DFT results

Rh(CH2CHCH2)3* → Rh(CH2CHCH2)2(CH2CHCH)* + H* on Rh(111) precovered with 10.2 O/nm², 1.57 nm² of surface per periodic cell by harmonic transition-state theory on r²SCAN+rVV10//rev-vdW-DF2 (remark: the same calculation in rev-vdW-DF2 missed its lab check on clean surfaces' barriers; an adsorbed state may be short-lived; the slab's lower magnetic state isn't used; may be too fast, as any rise to the separated fragments isn't counted) -> base-10 logarithm of the forward reaction rate constant in s⁻¹ at 200 °C 6.8, base-10 logarithm of the forward reaction rate constant in s⁻¹ at 300 °C 7.8, base-10 logarithm of the forward reaction rate constant in s⁻¹ at 400 °C 8.6
elementary step HCOOH* → COOH* + H* on CO-covered Ir(211) with 9.1 preadsorbed CO per nm², 1.09 nm² of surface per periodic cell by harmonic transition-state theory on RPBE//rev-vdW-DF2 (remark: the reactant is unbound in this method, so this means little) -> base-10 logarithm of the forward reaction rate constant in s⁻¹ at 200 °C 3.9, base-10 logarithm of the forward reaction rate constant in s⁻¹ at 300 °C 5.4, base-10 logarithm of the forward reaction rate constant in s⁻¹ at 400 °C 6.5
MoO2Br2* → MoO2Br* + Br* on Mo(321) precovered with 5.4 Al/nm², 1.11 nm² of surface per periodic cell by harmonic transition-state theory on optB88-vdW//rev-vdW-DF2 (remark: the same calculation in rev-vdW-DF2 missed its lab check on clean surfaces' barriers; it may split as it lands; may be too fast, as any rise to the separated fragments isn't counted) -> base-10 logarithm of the forward reaction rate constant in s⁻¹ at 200 °C 8.4, base-10 logarithm of the forward reaction rate constant in s⁻¹ at 300 °C 9.2, base-10 logarithm of the forward reaction rate constant in s⁻¹ at 400 °C 9.7
reaction Al(CH3)2Cl* → Al(CH3)Cl* + CH3* on Al-terminated RuAl(100) precovered with 3.1 (Cp) per nm², 1.61 nm² of surface per periodic cell by harmonic transition-state theory on rev-vdW-DF2 (remark: this method missed its lab check on clean surfaces' barriers; the saddle has no imaginary mode on a rigid slab; may be too fast, as any rise to the separated fragments isn't counted) -> base-10 logarithm of the forward reaction rate constant in s⁻¹ at 200 °C -1.7, base-10 logarithm of the forward reaction rate constant in s⁻¹ at 300 °C 0.6, base-10 logarithm of the forward reaction rate constant in s⁻¹ at 400 °C 2.2
elementary step CH3OH* ⟶ CH3O* + H* on a Ru(10-15) surface precovered with 4-isopropyltoluene at 0.6 nm⁻², 1.69 nm² cell, cymene: p-cymene by harmonic transition-state theory on r²SCAN+rVV10//rev-vdW-DF2 (remark: the same calculation in rev-vdW-DF2 missed its lab check on clean surfaces' barriers; the search may have missed a lower arrangement of the layer) -> base-10 logarithm of the forward reaction rate constant in s⁻¹ at 200 °C 8.8, base-10 logarithm of the forward reaction rate constant in s⁻¹ at 300 °C 9.6, base-10 logarithm of the forward reaction rate constant in s⁻¹ at 400 °C 10.2, log10(k_rev/s⁻¹) at 300 °C, per site at unit coverages -1.1